Q: What does HSE06 give for a nearest-neighbor Al_La–Al_La pair in hexagonal lanthanum oxide (charge +1, spin 1/2, about C1 symmetry, nucleus: La with 7 O at 2.35 to 2.81 Å, 2.81 Å from the atom with the most spin, mean of 2 alike) (remark: the isotropic part lacks core polarization)?
A: The lanthanum-139 principal hyperfine constant closest to zero is -9.51 MHz, the intermediate-magnitude principal value of the ¹³⁹La hyperfine tensor is -10.7 MHz and the ¹³⁹La A-tensor principal component (largest in magnitude) is -13.3 MHz.